Simulation summary

We ran SevenNet-l3i5 (machine-learned potential) on In<sub>Ir</sub> in intermetallic IrNi<sub>3</sub> [P4/mmm] (1 in 8) and found that its ΔE<sub>sub</sub> is -0.3 eV.